Compound  Space group  System  Theory  Remark  A_iso(³¹P) [MHz]  Axial hyperfine parameter b of phosphorus-31 (with A∥ = a + 2b) [MHz]
zinc-blende GaP  F-43m  O on P's site next to Te on P's site, charge +1, spin 1/2, about C1 symmetry, nucleus: P with 4 Ga at 2.34 to 2.36 Å, 2.36 Å from the atom with the most spin  r2SCAN on HSE06 geometries  this charge is never the stable one; the isotropic part lacks core polarization  83.0  13.3